NaCl-type AlN with 25% Zn and 12.5% Ta substitution on the cation sublattice, no applied stress, one SQS realization with cell contents Al30Zn12Ta6N48
functional: r2SCAN meta-GGA
remark: the same calculation in r2SCAN+rVV10 missed its lab check
energy relative to the wurtzite phase: 352.3 meV per formula unit

sphalerite-type GaN with Zn and Hf occupying 4.17% and 4.17% of the cation sublattice, respectively, no applied stress, one SQS realization with cell contents Ga44Zn2Hf2N48
functional: r2SCAN meta-GGA
remark: not checked against measurements
energy relative to the wurtzite phase: 25.1 meV per formula unit

sphalerite-type AlN with Zn and W occupying 6.25% and 2.08% of the cation sublattice, respectively, no applied stress, one SQS realization with cell contents Al44Zn3WN48
functional: r2SCAN meta-GGA
remark: not checked against measurements
energy relative to the wurtzite phase: 29.2 meV per formula unit

layered hexagonal (held flat) AlN with Be on 8.33% of the cation sites and O on 8.33% of the anion sites, stress-free, one quasi-random Al44Be4N44O4 cell
functional: DFT (PBEsol)
remark: not checked against measurements
energy relative to the wurtzite phase: 185.9 meV per formula unit